[HSE06 hybrid DFT] Si-I, nitrogen-sulfur pair (N_{Si}–S_{Si}), charge 0, spin 1/2, about C3v symmetry, nucleus: Si with 1 N at 1.83 Å and 3 Si at 2.36 to 2.42 Å, 4.58 Å from the atom with the most spin, mean of 3 alike (remark: the cell is far too small for this state; sensitive to the k-mesh; rough, as it's sensitive to the k-mesh; the isotropic part lacks core polarization): smallest-magnitude principal value of the ²⁹Si hyperfine tensor = -3.82 MHz, median-magnitude eigenvalue of A(²⁹Si) = -4.05 MHz, ²⁹Si HF tensor principal value A_ii (largest in magnitude) = -7.19 MHz
[HSE06 hybrid DFT] 4H-SiC, aluminum-chlorine pair (Al_{Si}–Cl_{C}), 4H polytype, charge -1, spin 1/2, on the hexagonal site of C and the quasi-cubic site of Si, about C1 symmetry, nucleus: Si with 3 C at 1.83 to 1.84 Å, 1 Cl at 2.47 Å and 1 Si at 2.63 Å, with the most spin (remark: the isotropic part lacks core polarization): smallest-magnitude principal value of the ²⁹Si hyperfine tensor = -82.1 MHz, median-magnitude eigenvalue of A(²⁹Si) = -82.2 MHz, ²⁹Si HF tensor principal value A_ii (largest in magnitude) = -218 MHz
[HSE06 hybrid DFT] hafnon (HfSiO₄), nitrogen-yttrium pair (N_{O}–Y_{Hf}), charge 0, spin 1, about Cs symmetry, nucleus: Si with 3 O at 1.58 to 1.60 Å and 1 N at 1.77 Å, 1.77 Å from the atom with the most spin (remark: the isotropic part lacks core polarization): smallest-magnitude principal value of the ²⁹Si hyperfine tensor = 24.4 MHz, median-magnitude eigenvalue of A(²⁹Si) = 25.4 MHz, ²⁹Si HF tensor principal value A_ii (largest in magnitude) = 25.5 MHz
[HSE06 hybrid DFT] Si2N2O in Cmc21, Ni on Si's site, charge +1, spin 5/2, about C1 symmetry, nucleus: Si with 1 O at 1.61 Å and 3 N at 1.71 to 1.75 Å, 3.04 Å from the atom with the most spin, mean of 2 alike (remark: the isotropic part lacks core polarization): smallest-magnitude principal value of the ²⁹Si hyperfine tensor = 4.31 MHz, median-magnitude eigenvalue of A(²⁹Si) = 4.90 MHz, ²⁹Si HF tensor principal value A_ii (largest in magnitude) = 5.25 MHz